Simulation summary

Zr2FeSi2 in C2/m was studied in DFT-r2SCAN, where its shear modulus equals 95 GPa and its Young's modulus of elasticity equals 235 GPa. Within DFT-r2SCAN, rhombohedral Lu$_{4}$Ba$_{3}$O$_{9}$ in R3, no. 146 is found to have a formation energy of -3.49 eV atom⁻¹.